Computed values

When rubidium yttrium iridium oxide (Rb₃YIrO₆) (#167) is calculated with HSE06, the calculated smallest valence-to-conduction band separation at the same k-point is 2.25 eV.
When ZnBeGe₂N₄ (#31) is calculated with HSE06, the calculated smallest valence-to-conduction band separation at the same k-point is 3.85 eV, the ρ is 5.63 g cm⁻³ and the E_hull (compound itself excluded from the hull) is 23 meV atom⁻¹.